Computed values

| crystal | space group | method | density of states within about 0.2 eV of the Fermi energy [states/eV per atom] |
|---|---|---|---|
| Cu3CaTe4 | P-43m | PBEsol | 0.743 |
| trigonal Zr2RhCu3Al2 | #156 | PBEsol | 0.587 |